With ωB97M-V//ωB97X-D3(BJ), we obtain for the gas-phase ion-pair formation e⁻ + CrO2H(NMe2) → Cr(O)H(NMe2)⁺ + O⁻ + e⁻ (remark: not checked against measurements; unsure, as CCSD(T) disagrees; the double hybrid and the other functionals disagree; spin-contaminated) a thermodynamic energy threshold E_thr at 0 K of 11.51 eV. Calculations on a vacant O site near the interface of orthorhombic-phase HfO2(100) on amorphous SiO2 (interface 2, 3.0 Å deep in orthorhombic HfO2, Hf coordination 4) with DFT-HSE06 (remark: one site in one model) yield a net spin magnetic moment in charge state -2 of 0.00 Bohr magnetons and a shortest Hf-Hf distance across the vacancy in charge state -2 of 3.10 angstrom. With HSE06 ΔSCF on r2SCAN+rVV10 geometries, we obtain for a C atom (bonded to 2 H, N and C; C-N 1.51 Å, C-C 1.52 Å) of intact adsorbed Hf(NEt2)4 on amorphous SiO2 bearing 4.1 fluorine atoms per square nanometer (surface coverage 0.69 nm⁻²) (remark: not checked against measurements; one small patch, and a learned potential made the glass; the surface is metastable, as it has a lower form) a core-level C 1s binding-energy shift (relative to C bonded to 2 H, N and C in gaseous Hf(NEt2)4, a mean over 8 such atoms) of 1.11 eV. With PBE0-D3(BJ)//ωB97X-D3(BJ), we obtain for the gas-phase formation of TaH2I3 and AlH2I from TaHI4 and AlH3 via ligand exchange (remark: not checked against measurements) an enthalpy of reaction at 298 K of -15.6 kJ mol⁻¹.